The (11-20) surface of B2NP in R3m (8.7 Å film) was studied in HSE06, where its computed bandgap energy equals 1.2 eV. Within PBE, substitutional P on the C site in Tl2VCS in P-6m2, No. 187 (1 out of 7) is found to have a density of states within about 0.4 eV of the Fermi energy of 0.448 states/eV per atom, a spin polarisation near the Fermi level of 53.96 %, a net μ_spin per cell of 7.395 μ_B and a highest spin moment of any atom of 1.245 μ_B. The (100) surface of RuNi3 in Pmmn (8.2 Å film) was studied in PBEsol, where its nearest-neighbor distance averaged over all atoms equals 2.458 angstrom, its slab thickness between the outermost nuclei equals 6.099 angstrom and its smallest interatomic separation equals 2.436 angstrom. Within r2SCAN, a neutral Mg-on-Zn antisite (site 2 of 2) in Mg3CdZn2Se6 in P3m1 (36-atom cell) is found to have a computed widest DOS gap near the Fermi level EF of 1.952 eV and a computed E_gap (HOMO-LUMO) of 1.952 eV. Si4GeC3 in Pm, No. 6 was studied in PBE, where its average distance d_avg from Ge to the 4 nearest atoms equals 2.168 angstrom and its average distance d_avg from C to the 4 nearest atoms equals 1.920 angstrom. Within WC, the (010) surface plane of VW3 in Cmmm, No. 65 (6.7 Å thick layer) is found to have a density of states within about 0.2 eV of the Fermi energy of 1.023 states/eV per atom. A sheet of ZrSeTe in P3m1, No. 156 (2-layer stack) was studied in PBE+D3(BJ), where its computed bandgap energy equals 0.0 eV. CaCu5-type LaCo5 was studied in PBEsol, where its ΔEf equals 0.0 eV/atom.